When the (101) surface of orthorhombic YRhAs (Pnma, No. 62) is calculated with r²SCAN, the work function is 3.14 eV.
When the (110) surface of cubic SrPtP (P213, No. 198) is calculated with r²SCAN, the work function is 2.31 eV.
We ran GGA-PBE on the (110) surface of AuCu3-type YPt3 and found that its work function is 4.31 eV.
When the (001) surface of tetragonal GeVSe (P4/nmm, No. 129) is calculated with r²SCAN, the work function is 5.17 eV.
We ran r²SCAN on the (100) surface of tetragonal LiPr2Ni2 (P4/mbm, No. 127) (treated as non-magnetic) and found that its work function is 2.81 eV.
When the (001) surface of tetragonal CaThGe3 (P-4m2, No. 115) is calculated with r²SCAN, the work function is 2.13 eV.
When the (10-11) surface of trigonal Yb2Th3 (P-3m1, No. 164) is calculated with r2SCAN+rVV10, the work function is 3.33 eV.
We ran r2SCAN+rVV10 on the (010) surface of orthorhombic KYb3Si5 (Cmcm, No. 63) and found that its work function is 1.84 eV.
We ran GGA-PBE on the (001) surface of tetragonal CsCeRh5As2 (P4/mmm, No. 123) and found that its work function is 1.21 eV.
When the (001) surface of orthorhombic DyAcSi (Pnma, No. 62) is calculated with r²SCAN, the work function is 2.78 eV.
We ran r²SCAN on the (001) surface of tetragonal CaCuAs (P4/nmm, No. 129) and found that its work function is 1.81 eV.
We ran GGA-PBE on the (010) surface of orthorhombic Ba3Cu2Au2 (Immm, No. 71) and found that its work function is 2.16 eV.
When the (101) surface of LaIrSb (Pnma) is calculated with r2SCAN+rVV10, the work function is 2.75 eV.
When the (112) surface of orthorhombic WMnB (Pnma, No. 62) is calculated with r²SCAN, the work function is 4.57 eV.
When the (001) surface of tetragonal Pt2IrGa (P4/nmm, No. 129) is calculated with r²SCAN, the work function is 5.33 eV.
We ran GGA-PBE on the (110) surface of orthorhombic Li2Ba2Ge3 (Cmcm, No. 63) and found that its work function is 2.46 eV.
We ran r²SCAN on the (201) surface of orthorhombic CaPtGe (Pnma, No. 62) and found that its work function is 3.31 eV.
When the (111) surface of cubic Ir2ZrGa (Fm-3m, No. 225) is calculated with r²SCAN, the work function is 4.92 eV.
When the (310) surface of orthorhombic LaAuAs2 (Pnma, No. 62) is calculated with r2SCAN+rVV10, the work function is 4.29 eV.
When the (001) surface of tetragonal CeRuGe (P4/nmm, No. 129) is calculated with r²SCAN, the work function is 2.18 eV.
We ran r2SCAN+rVV10 on the (110) surface of Ba2Sb (I4/mmm) and found that its work function is 1.97 eV.
When the (0001) surface of hexagonal NaW2P3 (P63/mmc, No. 194) is calculated with GGA-PBE, the work function is 2.10 eV.
We ran r2SCAN+rVV10 on the (102) surface of tetragonal CaRuSiH (P4/nmm, No. 129) and found that its work function is 4.06 eV.
When the (110) surface of Sc3PbB (Pm-3m) is calculated with r2SCAN+rVV10, the work function is 2.58 eV.